Computed values

the transition state of the gas-phase ligand exchange MoCl5 + Al(N(CH3)2)3 → Mo(N(CH3)2)Cl4 + Al(N(CH3)2)2Cl, doublet path, step 2 of 2 / ωB97X-D3(BJ) / Al–Cl distance (bond formed in the reaction) 2.15 Å / Mayer bond order (MBO) of the Al–Cl bond created during the reaction 1.01